DFT results

Compound & Symmetry & Functional & Result \\
\hline
Rh$_6$TiGe & P4/mmm & r2SCAN & occupation n_4p per Ge atom 2.6; centre of gravity of the occupied Ge 4p states with respect to the Fermi energy -4.68 eV \\
RaKAs & Pnma & r2SCAN+rVV10 & occupation n_3p per K atom 6.0; mean energy of the filled potassium 3p states measured from the valence band edge -14.63 eV; occupation n_4s per As atom 1.8; mean energy of the filled arsenic 4s states measured from the valence band edge -8.55 eV; occupation n_4p per As atom 4.9; mean energy of the filled arsenic 4p states measured from the valence band edge -0.64 eV \\
AgPt$_3$La$_2$Ge$_4$ & P$\bar{4}$m2 & r2SCAN & occupation n_5d per La atom 2.2; centre of gravity of the occupied La 5d states with respect to the Fermi energy -2.67 eV; occupation n_4f per La atom 0.2; centre of gravity of the occupied La 4f states with respect to the Fermi energy -2.00 eV; occupation n_5d per Pt atom 8.9; centre of gravity of the occupied Pt 5d states with respect to the Fermi energy -3.86 eV \\
Li2Sb(CO3)(PO4) & P21/m & r2SCAN & occupation n_3p per P atom 1.1; mean energy of the filled phosphorus 3p states measured from the valence band edge -5.72 eV; occupation n_2p per O atom 4.9; mean energy of the filled oxygen 2p states measured from the valence band edge -3.66 eV \\
YbCo3P2 & Pmmn & r2SCAN & occupation n_5d per Yb atom 2.3; occupation n_4f per Yb atom 13.6; centre of gravity of the occupied Yb 4f states with respect to the Fermi energy -0.46 eV; occupation n_3d per Co atom 7.9; centre of gravity of the occupied Co 3d states with respect to the Fermi energy -2.14 eV; occupation n_3p per P atom 3.7 \\
CH$_6$CdCl$_3$N$_3$ & Pnma & r2SCAN+rVV10 & occupation n_1s per H atom 0.5; mean energy of the filled hydrogen 1s states measured from the valence band edge -6.98 eV; occupation n_3p per Cl atom 5.7; mean energy of the filled chlorine 3p states measured from the valence band edge -1.26 eV \\
Na$_5$AsS$_4$Cl$_2$ & Amm2 & r2SCAN+rVV10 & occupation n_4s per As atom 1.4; mean energy of the filled arsenic 4s states measured from the valence band edge -12.68 eV; occupation n_4p per As atom 2.7; occupation n_3p per S atom 4.8; mean energy of the filled sulfur 3p states measured from the valence band edge -1.58 eV; occupation n_3p per Cl atom 5.8 \\
AlSiP3 & Pnma & r2SCAN & occupation n_3p per Al atom 1.9; occupation n_3p per Si atom 2.4; occupation n_3p per P atom 3.7; mean energy of the filled phosphorus 3p states measured from the valence band edge -3.87 eV \\